Q: What does DFT-PBEsol give for Pd5CaSe (space group P4/mmm)?
A: The K<sub>0</sub> is 130 GPa.

Q: What does DFT-PBEsol give for L12 Au<sub>3</sub>Pd?
A: The K<sub>0</sub> is 181 GPa.

Task: estimate the DFT (r2SCAN) result for Fe2P-type BaCl<sub>2</sub>.
Answer: K<sub>0</sub> 37 GPa
Experiment gives BaCl2 (Pnma) a bulk modulus of 47.2 GPa.

Task: estimate the DFT (r2SCAN) result for S<sub>2</sub>W (space group Fd-3m).
Answer: K<sub>0</sub> 84 GPa
Experiment gives S2W (P63/mmc) a bulk modulus of 61 GPa.

Task: estimate the PET-OMat-S (machine-learned potential) result for Ta3Cr3N4 (space group P4mm).
Answer: K<sub>0</sub> 283 GPa

Q: What does PET-OMat-S+D3(BJ) (machine-learned potential) give for BeS<sub>2</sub>SeZn<sub>2</sub> (space group P3m1)?
A: The K<sub>0</sub> is 75 GPa.

Task: estimate the EAM (force field) result for FePtNi6 (space group Cmcm).
Answer: K<sub>0</sub> 190 GPa

Task: estimate the PET-OMAD-S (machine-learned potential) result for Al<sub>2</sub>Ga<sub>2</sub>N<sub>3</sub>Sb (space group Pm).
Answer: K<sub>0</sub> 74 GPa

Q: What does PET-OMat-S (machine-learned potential) give for Hg<sub>4</sub>Mg<sub>4</sub>S<sub>5</sub>Se<sub>3</sub> (space group R3m)?
A: The K<sub>0</sub> is 48 GPa.

Q: What does DFT-PBEsol give for HfO<sub>3</sub>Pb (space group Pm-3m) (constrained to the PbTiO<sub>3</sub> lattice)?
A: The K<sub>0</sub> is 321 GPa.
As measured, unstrained HfO3Pb (orthorhombic perovskite, Pbam) has a bulk modulus of 142 GPa.

Q: What does PET-OMat-S (machine-learned potential) give for AuCuSe<sub>4</sub>V<sub>2</sub> (space group P-6m2)?
A: The K<sub>0</sub> is 67 GPa.

Task: estimate the MACE-MPA-0 (machine-learned potential) result for HfO<sub>5</sub>W (space group Pmn2<sub>1</sub>).
Answer: K<sub>0</sub> 173 GPa

Q: What does DFT-PBEsol give for ZnAl2S4 (space group Fd-3m)?
A: The K<sub>0</sub> is 93 GPa.

Q: What does PBEsol+D3 give for GaAlN2 (space group P3m1)?
A: The K<sub>0</sub> is 200 GPa.

Q: What does SevenNet-l3i5 (machine-learned potential) give for CoPd<sub>2</sub>Rh (space group C2/m)?
A: The K<sub>0</sub> is 196 GPa.

Task: estimate the PET-OMat-S (machine-learned potential) result for AlAs<sub>2</sub>In<sub>6</sub>P<sub>5</sub> (space group R3m).
Answer: K<sub>0</sub> 57 GPa